Pt₂Al₃ (space group P3̄m1), Al interstitial | r²SCAN (remark: not checked against measurements) | effective formation energy (stoichiometric crystal at 300 °C) 1.48 eV
thermal ALD of NbSi₂ on Si-terminated NbSi₂(101̄2) using Nb(CH₃O)₅, SiH₄ and H₂ in sequence, doses: 10 Pa for 2 s then 100 Pa for 10 s then 100 Pa for 10 s, with 5 s purges | a mean-field microkinetic model on RPBE//rev-vdW-DF2 (worse than guessing on published processes) (remark: this model missed its lab check; growth from the precursor alone may be false; the model has no sink for the precursor's carbon, so any that stays limits growth; saturation is unsure, as dense layers rebuild the surface; no growth of NbSi2; that may be false, as this functional puts deposition too far uphill) | net Nb growth per cycle (400 °C) 0.00 atoms/nm² | net Si growth per cycle (400 °C) 0.00 atoms/nm²
(100) surface of Si₀.₅Ge₀.₅ whose dimers each carry OH on silicon and H on germanium, on alternate sides of the row, etch step (*Ge)(*GeH)(*Si)Si(OH) + HF(g) + H2O(g) → (*Ge)(*GeH)SiF(OH) + *SiH + H2O(g) (HF breaking the Si-Si back bond, with H2O as the proton's relay), at the Si that starts bonded to O at 1.66, Si at 2.36, Ge at 2.40 and Ge at 2.47 Å, whose 2.36 Å bond breaks, 1.22 nm² cell | transition-state theory on RPBE//r²SCAN+rVV10 (remark: r2SCAN+rVV10 missed its lab check on barriers; one random arrangement of the alloy; other bonds change too) | log10 of the rate constant of crossing the barrier in s⁻¹ (from the adsorbed state, 25 °C) -16.1 | log10 of the rate constant of crossing the barrier in s⁻¹ (from the adsorbed state, 250 °C) -4.0 | log10 of the rate constant of crossing the barrier in s⁻¹ (from the adsorbed state, 600 °C) 2.5
an As dangling bond (backed by one As, one Ga and one In) near the interface of Al2O3 on As-terminated In0.5Ga0.5As(001), 1.4 Å into the In0.5Ga0.5As from interface 2, the lower As-terminated (001) face of In0.5Ga0.5As against Al2O3, total charge 0, reaction: As• + H2 → As-H + H | r²SCAN (remark: one path at one site in one model; a route with other bond changes is lower; the released atom ends up bonded, not free; the end was held apart, and is no minimum; a doubtful saddle; no saddle lies above both ends; not checked against measurements) | reverse barrier 0.00 eV
amorphous multicomponent oxide with In, Ga and Zn cations in a mole ratio of 3:1:2, Zn atom (bonded to 4 O; 3.87 Å from the defect) at an O vacancy holding two H (charge +2; as one H on metal and a hydroxyl; the missing O was bonded to 2 In, 1 Ga and 1 Zn; nearest metals In at 2.0 Å, In at 2.2 Å, Ga at 2.2 Å, Zn at 2.9 Å and Ga at 3.4 Å) | r²SCAN (remark: not checked against measurements; a learned potential made the glass; without the cell's charged background, about 0.2 eV higher per unit of positive charge; with the core hole its sign may differ) | initial-state Zn 1s binding-energy shift (relative to its element's mean in the defect-free film) -0.21 eV | initial-state Zn 1s binding-energy shift (relative to the same atom without the defect) 0.28 eV
gas-phase dissociative electron attachment e⁻ + W(NtBu)(NMe2) → W(NMe2) + NtBu⁻ | B2GP-PLYP-D3(BJ)//ωB97X-D3(BJ) (remark: not checked against measurements; a ground state's spin is unsure) | thermochemical threshold energy at 0 K 5.32 eV
α-cristobalite SiO2(101) with 4.9 single silanols per nm², Si atom (in C3H11HfO3Si; bonded to O and 3 C) of the adsorbed product of the step Hf-O-H* + SiMe3(NMe2) → Hf-O-SiMe3* + HNMe2 (earlier: HfCl4 binds at O-H and loses Cl as HCl, then H2O replaces the grafted group's Cl with OH, releasing HCl (three times)), coverage 0.61 per nm² | r²SCAN on r²SCAN+rVV10 geometries (remark: the product may have lower forms) | Bader charge of Si (ground state) 2.90 e | Bader charge of Si (with the core hole, counting its charge) 2.25 e | adsorbate's gain of Bader electrons with the core hole (which overstates the charge transfer) 0.09
Ir(111), with a quarter layer of O in fcc hollows (2×2), C atom (bonded to 3 H and N; one of 8 alike) of intact adsorbed Ti(NMe2)4, coverage 0.98 per nm² | r²SCAN ΔSCF on r²SCAN+rVV10 geometries (remark: its lab check passed, but had no case like this; partly dissociated, with a bond stretched by over 18%) | core-level C 1s binding energy (from the Fermi level, calibrated to one measured line) 284.52 eV
bixbyite indium(III) oxide, substitutional Li on the In site, C2-symmetric In site, charge -2, no free-carrier scattering, 1e20 defects/cm³ | PBEsol (partly with r²SCAN force constants) + T-matrix and Boltzmann transport (remark: the same calculation in r2SCAN missed its lab check on dopants that give free carriers; the defect's scattering is probably a little low; the change in the bonds probably reaches beyond the atoms calculated; rough, as an atom is too loosely held to be harmonic) | lattice thermal conductivity at 200 K 16.6 W/(m K) | lattice thermal conductivity at 400 K 8.11 W/(m K) | lattice thermal conductivity at 600 K 5.60 W/(m K)
bare anatase TiO2(101), ordered monolayer of the thiol C4H10S (R-SH → RS* + H*, R = butyl, H* on a surface anion), 3.45 molecules per nm², 2 per cell | rev-vdW-DF2 (remark: this kind of calculation missed its lab check; such changes were mostly too negative; protons moved, so the layer isn't quite the equation's product) | change in work function on coating (the step in the vacuum level, with no band bending) -1.17 eV
the fourth transition state in the aqueous cleavage of the Si-O bond of SiF3-OSiH3 (a cluster model of SiO2) by H2PO4⁻, 3 further explicit waters, etchant at 1 mol/L, associative path; at this point: H transfer | B3LYP-D4/C-PCM | Si-O distance (bond to the leaving group) 1.847 Å | magnitude of the imaginary frequency 635 cm-1
amorphous WO3 with 4.1 OH per nm² (a model of tungsten's native oxide), inhibitor layer of butanethiol (bound by BuSH + OH* → C4H9S* + H2O), 1.46 nm² cell | r²SCAN+rVV10 (remark: this method missed its lab check on layers' densities and losses; one patch of a glass that a learned potential made; the full layer is unfavourable at 200 °C and 100 Pa; this layer may not form) | reaction energy per added molecule (from 3.4 to 4.1 per nm²) 0.37 eV
Si₄₄N₆₂H₂₆ supercell representing amorphous SiN:H with 20 at% H, one NH3 molecule, at one cell's lowest site, centred 2.23 Å from the nearest atom of the undisturbed glass, closest contact N to H 2.13 Å, at rest | r²SCAN+rVV10 (remark: the glass is a bond-switching model; for the intact gas, which may also react with the glass) | harmonic wavenumber of the guest with the glass held still (highest mode) 3530 cm-1 | harmonic wavenumber of the guest with the glass held still (2nd highest mode) 3480 cm-1 | harmonic wavenumber of the guest with the glass held still (3rd highest mode) 3360 cm-1 | harmonic wavenumber of the guest with the glass held still (4th highest mode) 1650 cm-1 | harmonic wavenumber of the guest with the glass held still (5th highest mode) 1630 cm-1 | harmonic wavenumber of the guest with the glass held still (6th highest mode) 1140 cm-1
the gas-phase dissociation CH2Br⁺ → CHBr + H⁺ | ωB97M-V//ωB97X-D3(BJ) (remark: not checked against measurements; a ground state's spin is unsure) | dissociation energy at 0 K 9.23 eV
gas-phase dissociation Mo(CO)4(CNMe)⁻ → Mo(CO)4 + CNMe⁻ (as loosely held pieces), CNMe: methyl isocyanide | ωB97M-V//ωB97X-D3(BJ) (remark: not checked against measurements) | dissociation energy at 0 K 3.20 eV
short-circuited SrRuO₃/PbTiO₃/SrRuO₃ (001) capacitor with a tetragonal P4mm film and RuO₂-terminated electrodes, 17 cation planes thick, ending in PbO, cubic perovskite SrRuO3 strained to fit the film, abrupt single-domain model, with Sr in place of all the outermost cations at its top interface, polarized toward the top interface | RPBE on r²SCAN+rVV10 geometries (remark: not checked against measurements; carriers spilled into the film in r2SCAN+rVV10, so barriers and fields reflect a pinned band edge, not the interface; a band edge is near the Fermi level in r2SCAN+rVV10, so carriers may spill into the film in the reference capacitor) | shift of the top interface's electron barrier from the stoichiometric interface's -0.21 eV